DFT results

Formula; System; Functional; Remark; BE(Se 3d5/2) relative to the Fermi edge with single-line experimental calibration [eV]
clean C54 TiSi2(001) surface; "Se atom (in HSe; bonded to H, and to Si and Ti of the surface) of reacted H2Se (split into HSe (on Si and Ti) and H (on Si and Ti)), areal coverage of 0.64 per square nanometer"; RPBE ΔSCF on r2SCAN+rVV10 geometries; "its lab check passed, but had no case like this; the thin slab distorts; the surface is metastable, as it has a lower form; its calibration, in a metal, may not carry over; other products may be lower"; 54.68